According to DFT (r2SCAN), vacancy-assisted nickel migration in MoC in No. 187 (occupying the Mo lattice site, associated with a missing Mo atom) has a Bader charge of Ni (in the lowest state) of 0.51 e, a magnetic moment of Ni (in the lowest state) of 0 μB, a relaxation volume (in the lowest state) of -3.9 Å³ and a shortest Ni-C distance (in the lowest state) of 2.02 Å.
At the HSE06 on r²SCAN+rVV10 geometries level, t-Hf₀.₅Zr₀.₅O₂:Ho (P42/nmc) with 18.8% Ho on the cation sublattice and 4.69% charge-compensating V_O on the O sublattice (zero stress, one Hf₁₃Zr₁₃Ho₆O₆₁ special quasirandom structure (SQS)) (remark: not checked against measurements; the tetragonal cell is distorted, and is tetragonal only on average; nearer to cubic than to tetragonal; 4f levels left out) shows a computed band gap (counting any defect levels) of 5.5 eV.